Calculated properties

Compound; Symmetry; System; Method; Result
hexagonal LaMg5; P6/mmm; -; DFT-r2SCAN; "stiffness coefficient c11 68.0 GPa; stiffness coefficient c12 24.9 GPa; stiffness coefficient c13 20.5 GPa; stiffness coefficient c33 81.9 GPa; stiffness coefficient c44 31.9 GPa"
tetragonal LaRu2GeP; I4mm; -; DFT-r2SCAN; "La 5d PDOS at E_F (states/eV/La atom) 0.69; La 4f PDOS at E_F (states/eV/La atom) 0.086; Ru 4d PDOS at E_F (states/eV/Ru atom) 0.45; Ge 4s PDOS at E_F (states/eV/Ge atom) 0.025; Ge 4p PDOS at E_F (states/eV/Ge atom) 0.22; P 3p PDOS at E_F (states/eV/P atom) 0.15"
monoclinic La(CN2)Cl; P21/m; -; DFT-r2SCAN; "EFG tensor eigenvalue V_zz for Cl 2.30 ×10²¹ V/m²; chlorine electric field gradient (EFG) asymmetry parameter 0.88; magnitude of the Cl quadrupole coupling constant 4.55 MHz; highest nuclear quadrupole resonance frequency of chlorine 2.55 MHz"
rhombohedral Ca3LaRhO6; R-3c; -; r2SCAN shifted to the HSE06 gap; "zero-frequency electronic refractive index 2.10; electronic contribution to the dielectric constant 4.39; real part of the complex refractive index at 589 nm 2.15; Δn(λ → ∞) 0.094; birefringence at a wavelength of 589 nm 0.100; Abbe number 28"
Ba2IrH5; I4mm; -; r2SCAN shifted to the HSE06 gap; "index of refraction at 589 nm for light polarized perpendicular to the c-axis 2.09; refractive index n in the crystallographic c direction at λ = 589 nm 2.59"
rhombohedral CaTiSb(PO4)3; R3c; -; DFT-HSE06; calculated band gap 3.65 eV
orthorhombic Cr3O8; Pnnm; -; r2SCAN+U; "depth of the other spin channel's band edge below the valence band maximum 0.59 eV; opposite-spin CBM relative to the overall CBM 0.93 eV"
cubic RhIrGa2; Fm-3m; 193Ir Mössbauer spectroscopy; DFT-r2SCAN; "isomer shift (IS) at the Ir site relative to Ir metal -1.10 mm/s; QS(Ir) 0.00 mm/s"
tetragonal ScPd6Cu; P4/mmm; -; DFT-r2SCAN; "Im ε_inter at ħω = 0.5 eV 101; Im ε_inter at ħω = 0.75 eV 47; Im ε_inter at ħω = 1 eV 30; Im ε_inter at ħω = 1.25 eV 23; Im ε_inter at ħω = 1.5 eV 19; Im ε_inter at ħω = 2 eV 19"
triclinic C14H20N2O3S; P-1; -; r2SCAN+rVV10; "average QTAIM charge of C 0.18 e; average QTAIM charge of H 0.05 e; average QTAIM charge of O -1.31 e; average QTAIM charge of N -1.37 e; average QTAIM charge of S 3.13 e"
BaNi2P4; Immm; -; DFT-r2SCAN; "average Bader volume of Ba 23.9 Å^3; average Bader volume of Ni 13.3 Å^3; average Bader volume of P 18.1 Å^3"
hexagonal MgAuZn; P-62m; -; DFT-r2SCAN; formation enthalpy -0.41 eV/atom
orthorhombic MnGaB; Cmmm; -; DFT-r2SCAN; "stiffness coefficient c44 79.4 GPa; stiffness coefficient c55 139 GPa; stiffness coefficient c66 78.9 GPa"
Cr2TiO4; I41/amd; -; r2SCAN+U; "average Bader volume of Cr 10.9 Å^3; average Bader volume of Ti 8.4 Å^3; average Bader volume of O 14.0 Å^3"
monoclinic Pt3Bi4; C2/m; -; DFT-r2SCAN; "average QTAIM charge of Pt -0.78 e; average QTAIM charge of Bi 0.58 e"
tetragonal MgRhGa; I4mm; -; DFT-r2SCAN; "bulk resistivity times mean free path along the axis where the product is largest 13.7 ×10⁻¹⁶ Ω m²; transport spin polarization P_t 30 %"
monoclinic K2TiSnCl8; P2/m; -; r2SCAN+rVV10; "n(K 3p) per atom summed over filled states 6.0; K 3p-band center vs. VBM (occupied states) -12.78 eV; n(Ti 3d) per atom summed over filled states 2.4; n(Sn 5s) per atom summed over filled states 1.9; Sn 5s-band center vs. VBM (occupied states) -4.88 eV; n(Sn 5p) per atom summed over filled states 1.3"
tetragonal IrAu8; I4/mmm; -; DFT-r2SCAN; incompressibility 170 GPa
rhombohedral CaCdSbI; R-3m; -; r2SCAN+rVV10; formation enthalpy -1.04 eV/atom
Mg2Ir5InSi2; P4/mbm; -; DFT-r2SCAN; "real part of the dielectric function at 633 nm -3.7; imaginary dielectric function ε_2(633 nm) 15"
triclinic C11H12ClF3N2O2RuS; P-1; -; r2SCAN+rVV10; "electron effective mass m_e* at 11° to [110] 6.5 mₑ; electron effective mass m_e* at 21° to [1−10] 13 mₑ; effective electron mass at 8° to the ab-plane normal 35 mₑ"
tetragonal Al4C2SeS; I-4; -; r2SCAN shifted to the HSE06 gap; "calculated blueshift of the absorption onset from the bandgap 1.51 eV; direct absorption onset at α = 10 μm⁻¹ 4.53 eV; absorption coefficient at 589 nm from direct transitions 0.00 per μm; ideal solar cell efficiency for a 0.5 μm thick absorber with direct absorption only 1.2 %"
tetragonal Y5Mg5Fe4Al12Si6; P4/mmm; -; DFT-r2SCAN; "average Bader volume of Y 16.4 Å^3; average Bader volume of Mg 6.9 Å^3; average Bader volume of Fe 20.9 Å^3; average Bader volume of Al 18.5 Å^3; average Bader volume of Si 23.3 Å^3"
orthorhombic Zr3Rh5; Cmcm; -; DFT-r2SCAN; ⟨ε_2^inter⟩ (800–2500 nm) 44